First-principles data

rutile germanium oxide (P42/mnm), oxygen-site vacancy (V_O), total spin moment of 1 μB in the +1 charge state and 0 μB in the 0 charge state by HSE06 + one-dimensional multiphonon theory (remark: one charge is never the lowest (negative U); other routes probably dominate; depends on where the coupling is taken; such values missed their lab check badly, and real capture can be far faster) => σ_p(T = 300 K) for direct multiphonon capture of a hole at a defect of charge 0 1.9e-21 cm², σ_p(T = 150 K) for direct multiphonon capture of a hole at a defect of charge 0 9.2e-22 cm², σ_p(T = 450 K) for direct multiphonon capture of a hole at a defect of charge 0 4.3e-21 cm², hole capture coefficient C_p at 300 K by direct multiphonon capture, initial charge state 0 2e-14 cm³/s, local Arrhenius activation energy of the cross-section for capturing a hole at charge 0, near 300 K 0.05 eV
SiMe3Cl adsorbed on Si(100)-(2×1), with one Br on each dimer atom, molecularly adsorbed at 0.85 per nm² by rev-vdW-DF2//r2SCAN+rVV10 (remark: not checked against measurements) => E_slab+ads − E_slab − E_ads,free -0.31 eV
non-crystalline In–Ga–Zn oxide with [In]:[Ga]:[Zn] = 4:2:3, O atom (bonded to 2 In and 1 Zn; 3.48 Å from the defect) at an O vacancy (charge +2; the missing O was bonded to 2 In, 1 Ga and 1 Zn; nearest metals In at 2.1 Å, Zn at 2.3 Å, Ga at 2.5 Å, In at 2.7 Å and In at 3.4 Å) by LAK on r2SCAN geometries (remark: such values missed their lab check; a learned potential made the glass) => C_Q(¹⁷O) 4.48 MHz
reaction MoCp(CO)2(NO)* → Mo(CO)2(NO)* + (Cp)* on Mo(110) precovered with 9.1 NH per nm², slab area 1.75 × 10⁻¹⁴ cm² per cell by harmonic transition-state theory on rev-vdW-DF2 (remark: this method missed its lab check on clean surfaces' barriers; the layer has a lower arrangement that the search missed; the layer rearranges into a higher form than its reference, and a lower one may exist; a lower path may have been missed; DFT didn't follow the whole path; may be too fast, as any rise to the separated fragments isn't counted) => log10 of the forward rate coefficient in s⁻¹ at 200 °C -28.4, log10 of the forward rate coefficient in s⁻¹ at 300 °C -20.7, log10 of the forward rate coefficient in s⁻¹ at 400 °C -15.3, log10(reaction probability per collision from the gas) at 300 °C, site blocking by the layer ignored 0.0
reaction Ru(C6H6)(tmm)* → Ru(cyclo[CCHCHCHCHCH])(tmm)* + H* on Ru(0001) precovered with 10.1 O per nm², 1.59 nm² cell, tmm: trimethylenemethane by harmonic transition-state theory on RPBE//rev-vdW-DF2 (remark: any barrier to entering the layer is left out; may be too fast, as any rise to the separated fragments isn't counted) => log10(reaction probability per collision from the gas) at 300 °C, site blocking by the layer ignored -18.3
atomic B on the Si-terminated C49-TiSi2(021) surface, axes a < c < b, 1.2 B atoms/nm², most stable site by rev-vdW-DF2 (remark: the real surface would probably be partly covered by its own adatoms) => lowest of the three B normal-mode frequencies in a rigid host 320 cm^-1, second lowest of the three B normal-mode frequencies in a rigid host 353 cm^-1, B vibrational frequency (highest of three modes, frozen lattice) 880 cm^-1
ZnSe (F-43m) with As on 6.25% of the Se sites (1.4×10²¹ cm⁻³), periodic array of neutral dopants, at the undoped r2SCAN lattice, no spin-orbit coupling by TASK on r2SCAN geometries (remark: not checked against measurements; the mass is rough, as the band is strongly mixed) => doped-to-undoped band velocity ratio at the Fermi surface, corrected for supercell band folding 1.02
α-quartz silicon dioxide (P3221), technetium-on-silicon substitution (Tc_Si), total spin moment of 2 μB in the +1 charge state and 1 μB in the 0 charge state by DFT (r2SCAN) (remark: the spin is unsure; this method missed its lab check) => E(+/0) - E_VBM 2.82 eV, E_CBM - E(+/0) 3.79 eV
the gas-phase reaction CuCp(CNMe) → CuCp + CNMe, CNMe: methyl isocyanide by PBE0-D3(BJ) (remark: this method missed its lab check) => reaction entropy at a temperature of 298 K and a pressure of 1 bar 145 J/(mol K)
a-InGaZnO4, O atom (bonded to 1 In, 1 Ga and 1 Zn; 2.63 Å from the defect) at an O vacancy with one H 4.1 Å away (charge -1; as H on metal; the missing O was bonded to 2 Ga and 1 Zn; the metals nearest to the vacant site are In at 2.0 Å, In at 2.1 Å, In at 2.4 Å, Ga at 2.8 Å and Ga at 3.5 Å) by DFT (r2SCAN) (remark: such values missed their lab check; a learned potential made the glass; it may ionize in a larger cell; metals trap two of the electrons, and in HSE06 such forms are almost never as stable as charge +1) => C_Q(¹⁷O) 5.73 MHz, asymmetry parameter of the nuclear quadrupole interaction 0.13
regular Ge-Ge bond with added NH near the interface of nitrided GeO2 on Ge(001), 1.1 Å deep in Ge, measured from interface 2 by DFT (r2SCAN) (remark: one site in one model; a lower structure may be missing; the defect moves or rebonds away from this site; not checked against measurements) => NH-radical binding energy (bound if >0), q = 0 before and after binding 3.59 eV, E_bind (> 0 for bound) with respect to free NH•, E_F at VBM(Ge) 3.59 eV, passivation energy relative to a free NH radical (positive for binding), mid-gap Fermi level in Ge 3.59 eV, ΔE_b (positive if bound) vs. free •NH, E_F = E_c of Ge 3.59 eV
H-terminated 4H-SiC(000-1) (one H per top C) with 9.2 H per nm² replaced by Br, reaction H(surface) + HBr(g) → Br(surface) + H2(g), periodic surface cell, 0.98 nm² in area by r2SCAN+rVV10 (remark: this method missed its lab check on metals; a rebuilt layer, which a real surface needn't reach; on the hexagonally stacked one of this polytype's two terraces) => mean energy of reaction for building up this coverage from zero 1.32 eV, coverage-averaged reaction energy, 6.1 nm⁻² → this coverage 2.34 eV
cobalt (Co) (P63/mmc), freestanding 1.19-nm-thick (0001)-oriented thin film, thickness: 6 atomic layers, top-side adsorbate: ordered O at 9.6 atoms/nm², temperature: 300 K, transport direction: [11-20] by r2SCAN on rescaled PBEsol geometries (remark: not checked against measurements) => G_ball/W (ΔE_F = -0.2 eV) 11.6 G₀/nm, G_ball/W (ΔE_F = -0.1 eV) 11.4 G₀/nm, G_ball/W (ΔE_F = +0.1 eV) 12.0 G₀/nm, G_ball/W (ΔE_F = +0.2 eV) 12.8 G₀/nm
tungsten disilicide (WSi2) (I4/mmm), iridium impurity atoms dissolved, rich limits from the elemental reference phases or the onset of spontaneous vacancy formation, neglecting secondary compound phases by DFT (r2SCAN) (remark: this method missed its lab check; may not be converged with the cell's size; this route is in doubt) => W-rich equilibrium activation enthalpy of diffusion via V_W, with its most stable site as the zero of energy 9.73 eV, equilibrium E_a for Si-vacancy-assisted diffusion from the ground-state site, W-rich 2.98 eV, equilibrium E_a for W-vacancy-assisted diffusion from the ground-state site, Si-rich 8.80 eV, Si-rich equilibrium activation enthalpy of diffusion via V_Si, with its most stable site as the zero of energy 4.85 eV
bare bixbyite In2O3(111), recoil ejection of O from the surface, O bonded to 4 In atoms of the slab and 1.36 Å lower than the highest atom, initial velocity along the outward normal, 1.78 nm² supercell, T = 0 K by PBEsol on r2SCAN geometries (remark: not checked against measurements) => single-point removal energy of neutral O with no geometry optimization 6.57 eV
SiH(CH3)3 + CH3SH → SiH(CH3)2(SCH3) + CH4 (gas-phase protonolysis) by r2SCAN-D4//ωB97X-D3(BJ) => reaction enthalpy ΔH_r (298 K) -66.2 kJ mol⁻¹
Al(CH3CH(CH2)CH3)3 adsorbed on Al-terminated θ-CuAl2(001) precovered with 7.1 Cl per nm², slab area 1.83 × 10⁻¹⁴ cm² per cell by rev-vdW-DF2 (remark: this method missed its lab check on clean surfaces; the surface itself rearranges; it may split as it lands) => chemisorption or physisorption energy (negative if bound) -1.11 eV
bilayer of α-In2Se3-type In2Te3 (fourfold side down) on α-In2Se3-type In2Te3 (fourfold side up) in AcBbA AcCbA stacking, stacking written from the bottom layer up, anion sites capitalized by optB86b-vdW (remark: not checked against measurements; a layer's own planes begin to slip between the stable stackings; sensitive to the choice of valence shells) => energy relative to AcBbA BaAcB stacking 110.62 meV per unit cell
β-Si3N4(0001) with 6.0 NH2 and 6.0 NH per nm², etch step (*N)2(*NH)Si(CH3) + HCl(g) → (*N)2(*NH)SiCl + CH4(g) (HCl replacing CH3), 1.50 nm² cell by HSE06-D3(BJ)//r2SCAN+rVV10 with a CCSD(T) cluster correction (remark: r2SCAN+rVV10 missed its lab check on barriers; a higher saddle may lie on the way; a proton is already shared or passed in the adsorbed state; the saddle may be that of another motion) => ΔE‡ relative to the adsorbed reactants 2.10 eV, largest forward energy span between any two states of the reaction profile, including desorption 2.10 eV
dinickel silicide (Ni2Si) (Pnma), tungsten in an interstitial position (W_i) by optB86b-vdW on r2SCAN geometries (remark: not checked against measurements; it pushes an atom of Ni off its site) => heat of solution of W from bulk tungsten 4.11 eV
SiOₓ glass (x = 1.75, simulated as Si40O70), reaction Si-Si + HBr → Si-Br + H-Si of one molecule with one Si-Si bond, attack on Si bonded to 3 O and 1 Si at one representative 2.32 Å bond, displacing Si bonded to 2 O and 2 Si at 106°, 106° and 117° to the breaking bond by r2SCAN+rVV10 (remark: barely checked against measurements; the glass is a bond-switching model; other bonds change too; probably about 0.2 eV too low, to judge by coupled cluster on molecules) => ΔE‡ (relative to the separated gas molecule and glass) 2.79 eV, E_TS − E(lowest state of the molecule beside the bond) 1.05 eV
non-crystalline In–Ga–Zn oxide with [In]:[Ga]:[Zn] = 4:1:1, O atom (bonded to 2 In and 2 Ga at 1.87 to 2.26 Å), melt-quench model no. 5, without defects by HSE06 on r2SCAN geometries (remark: such values missed their lab check; a learned potential made the glass; the sign means little, as η is near 1) => C_Q(¹⁷O) -0.97 MHz
interstitial Cl near the interface of amorphous Al2O3 on amorphous InGaZnO4, 0.9 Å into the amorphous InGaZnO4 from interface 1, bonded to 1 Ga + 1 Zn at charge +1, bonded to 1 Ga + 1 Zn at charge -1 by DFT (r2SCAN) (remark: one site in one model; shallow levels aren't counted; includes a wider rearrangement of the stack; the defect moves or rebonds away from this site) => stable defect charge at E_F − E_V = 0, with E_V that of a-InGaZnO4 1 e, stable charge state with the Fermi level at the conduction band minimum of a-InGaZnO4 -1 e
clean α-Al2O3(0001) surface, band of the antisymmetric Al-O stretch of O bonded to three Al and Mo (the higher in wavenumber of 2 such; one mode per cell) at the reacting site after the step MoF6 → MoF5* + F*, computational cell 1.4 nm² in area by rev-vdW-DF2 (remark: such values missed their lab check in r2SCAN+rVV10; the product may have lower forms) => harm. freq. 757 cm^-1
hydroxylated wurtzite ZnO(0001), with 5.6 bridging OH per nm², reaction O-H* + SiCl4 → O-SiCl3* + HCl (first ligand exchange), 1.08 nm² cell by r2SCAN+rVV10 (remark: this method missed its lab check on barriers; the polar slab has an unscreened field; the products lie above the transition state; the saddle covers only part of the step) => barrier height ΔE‡ referenced to the adsorbed reactant state 0.46 eV, relative energy of the TS (separated reactants = 0) -1.39 eV
reaction between H3PO4 and Al(NH2)2(NH3)(NHAl(NH2)2(NH3)) forming P(O)(OH)2(OAl(NH2)2(NH3)) and Al(NH2)3(NH3) in aqueous solution, solutes in molecular (undissociated) form, 1 M in pure water, implicit solvation only by DLPNO-CCSD(T)/CBS//B3LYP-D4 plus ωB97M-V/SMD solvation (remark: checked against only a few measurements) => Δ_rG(25 °C) -160.7 kJ mol⁻¹
V_O + H near the interface of a-ZrO2 on a-Al2O3, 5.4 Å from interface 1 on the amorphous ZrO2 side by DFT (r2SCAN) (remark: one site in one model; the passivant doesn't stay bonded at the defect; this method missed its lab check) => relaxed O-H bond length, charge +3 0.970 Å, ν̃_harm(O-H), charge state +3 3652 cm^-1, anharmonic ν̃(O–H) stretch, charge state +3 3463 cm^-1, harmonic ν̃(O–D) for defect charge +3 2659 cm^-1, O-D stretch frequency including anharmonicity, defect charge +3 2558 cm^-1
adsorbed CH3CO on Rh(111) with preadsorbed O at 11.9 atoms/nm², slab area 1.01 × 10⁻¹⁴ cm² per cell by rev-vdW-DF2 => d(C_ads–Rh_surf), shortest 2.09 Å, C-H bond length of the adsorbed species 1.10 Å, C–C bond length in the adsorbate 1.51 Å, C-O bond length of the adsorbed species 1.20 Å
Pca2_1 HfO2 (011) slab in vacuum (8 cation layers), top and bottom surfaces each with 3 NH replacing oxygen per 37 Å² cell, polar direction c by HSE06 on r2SCAN+rVV10 geometries (remark: not checked against measurements; includes the effect of the field from its faces' net charge; the bare film is only metastable; it may have no barrier to the lower form; only metastable) => reaction energy ΔE per replacement of O with NH on the pristine film, consuming NH3 and releasing H2O (negative if favourable) 0.900 eV
Ge4SeS3 (P-1), potassium-on-germanium substitution (K_Ge), chemically ordered alloy, 2i site, 3 S neighbors, mean bond length 2.44 Å by DD-RSH-CAM + a hydrogenic model with r2SCAN's band mass (remark: this method missed its lab check) => E(0/−) - E_VBM 0.04 eV, E_CBM - E(0/−) 1.53 eV
non-crystalline In–Ga–Zn oxide with [In]:[Ga]:[Zn] = 10:1:1, In atom (bonded to 5 O; 3.92 Å from the defect) at an O vacancy (charge +2; the missing O was bonded to 4 In; nearest metals In at 2.1 Å, In at 2.4 Å, In at 2.4 Å, In at 2.7 Å and In at 3.6 Å) by DFT (r2SCAN) (remark: not checked against measurements; a learned potential made the glass; without the cell's charged background, about 0.2 eV higher per unit of positive charge; with the core hole its sign may differ) => initial-state indium 1s core-electron binding energy minus its mean value in the film without defects -0.19 eV, initial-state contribution to the In 1s binding energy shift, referenced to the same atom with no defect present 0.14 eV
scandium trialuminide (Al3Sc) (Pm-3m), antimony impurity atoms dissolved, rich limits from the elemental reference phases or the onset of spontaneous vacancy formation, neglecting secondary compound phases by DFT (r2SCAN) (remark: this method missed its lab check) => Al-rich equilibrium activation enthalpy of diffusion via V_Al, with its most stable site as the zero of energy 2.23 eV, equilibrium E_a for Al-vacancy-assisted diffusion from the ground-state site, Sc-rich 1.58 eV